{"formula": "Si/Ti-terminated TiSi(210) with one Ti atom 5.1 Å below the surface replaced by C", "case": "axis convention b < c < a, C does not stay on the substitutional site", "xc": "rev-vdW-DF2", "vertical offset of C above the highest atoms of the clean substrate [Å]": -6.23, "displacement Δr of C from its nominal lattice site [Å]": 1.47, "shortest C–Si distance [Å]": 2.00, "shortest C–Ti distance [Å]": 2.20, "Bader charge of the carbon atom [e]": -2.10, "maximum atomic displacement d_max in the host [Å]": 0.57}